Calculated properties

r2SCAN gives BaFeSi3 (space group #107) a small-sphere absorption in water over the 400–700 nm range of 14 μm²/μm³ and a small-sphere absorption in water over the 700–1350 nm range of 6.5 μm²/μm³.

r2SCAN predicts that BaNbRuAs2 (space group I-4m2) has an average volume of barium atoms by Bader partitioning of 26.3 Å³, an average volume of niobium atoms by Bader partitioning of 15.0 Å³, an average volume of ruthenium atoms by Bader partitioning of 20.4 Å³ and an average volume of arsenic atoms by Bader partitioning of 25.5 Å³.

r²SCAN+U+rVV10 predicts that Cs4CoCl6 (space group Cc) has an average volume of cesium atoms by Bader partitioning of 39.1 Å³, an average volume of cobalt atoms by Bader partitioning of 12.6 Å³ and an average volume of chlorine atoms by Bader partitioning of 36.7 Å³.

HSE06 gives Cs2KCeF6 (space group #225) a computed bandgap energy of 3.69 eV.

r2SCAN predicts that SrGaAl (space group #187) has an interband ε2 at 0.5 eV of 19, an interband ε2 at 0.75 eV of 20, an interband ε2 at 1 eV of 14, an interband ε2 at 1.25 eV of 12, an interband ε2 at 1.5 eV of 22 and an interband ε2 at 2 eV of 9.3.

r2SCAN gives HfNbCAs (space group #186) an interband ε2 at 0.5 eV of 56, an interband ε2 at 0.75 eV of 44, an interband ε2 at 1 eV of 37, an interband ε2 at 1.25 eV of 32, an interband ε2 at 1.5 eV of 28 and an interband ε2 at 2 eV of 17.

r2SCAN predicts that CrMn2SnN (space group #123) has a modulus of the Cr atomic spin moment with SO coupling of 2.64 Bohr magnetons and a modulus of the Mn atomic spin moment with SO coupling of 3.34 Bohr magnetons.

r2SCAN predicts that La3FeAg (space group C2/m) has a per-atom electron population of the occupied La(5d) states of 2.3, a centre of gravity of the occupied La 5d states with respect to the Fermi energy of -1.30 eV, a per-atom electron population of the occupied La(4f) states of 0.1, a centre of gravity of the occupied La 4f states with respect to the Fermi energy of -1.11 eV, a per-atom electron population of the occupied Fe(3d) states of 6.7 and a centre of gravity of the occupied Fe 3d states with respect to the Fermi energy of -2.32 eV.